Simulation summary

Compound; Symmetry; Case; Theory; Remark; Result
sodium aluminate; #122; (102) surface; r2SCAN+rVV10; perhaps lowered by a distortion; E_surf 1.8 J/m²
Ga2 Mn3 Ni6 Ru1 Sc6; #12; (100) surface; r2SCAN meta-GGA; -; E_surf 1.8 J/m²
intermetallic Ti4FeCo; #216; -; r2SCAN meta-GGA; -; volume 15 Å³ per atom
intermetallic LaPd5; #191; (11-20) surface; r2SCAN meta-GGA; -; E_surf 1.4 J/m²
HfZn3; I4/mmm; -; r2SCAN meta-GGA; -; net magnetic moment μ 0.0 Bohr magnetons per atom
Al1 F4 S1 Sm1; #14; -; r2SCAN+rVV10; 4f levels left out; theoretical bandgap energy 2.9 eV
lithium cobalt nitride (Li2CoN); #164; -; r2SCAN meta-GGA; -; theoretical bandgap energy 0.0 eV
CaMn2O4; Pbcm; -; r2SCAN+U; -; net magnetic moment μ 0.0 Bohr magnetons per atom
MnCd; Pm-3m; -; r2SCAN meta-GGA; -; "G-modulus 29 GPa; Young modulus 79 GPa"
zirconium tin oxide (ZrSnO4); #65; -; HSE06 hybrid DFT; -; "theoretical minimum direct energy gap 3.89 eV; theoretical energy gap including spin-orbit interaction 3.90 eV"
copper aluminum tungsten nitride (CuAlW2N4); #58; -; r2SCAN meta-GGA; -; volume 9 Å³ per atom
intermetallic Nb2PdSn2; #74; -; r2SCAN meta-GGA; -; formation energy -0.3 eV/atom
As1 Cu2 F1; #4; -; r2SCAN+rVV10; -; formation energy -0.6 eV/atom
magnesium manganese telluride (MgMn3Te4); #129; -; r2SCAN+rVV10; -; "G-modulus 16 GPa; Young modulus 39 GPa"
intermetallic TiFe4Be8; #139; -; r2SCAN meta-GGA; -; volume 10 Å³ per atom
Co2VO5; C2/c; -; r2SCAN+U; -; "site magnetic moment (max.) 2.54 μB; magnetization 0.00 T; energy of the lowest non-ferromagnetic order relative to the ferromagnetic state -5 meV per magnetic atom"